Compound  Case  Method  Remark  Cl z-coordinate relative to the top atoms of the clean slab (positive towards vacuum) [angstrom]  Nearest Cl–Ti separation [angstrom]  Nearest Cl–Al separation [angstrom]  Bader charge on Cl [e]
transition state for diffusion of Cl into the Al-terminated γ-TiAl(110) surface  indices of the four-atom cell, 1.5 Cl atoms/nm², between its most stable site on the surface and that up to 2.15 Å deep  rev-vdW-DF2  the saddle leads to a state with a displaced host atom  -2.20  2.31  2.40  -1.30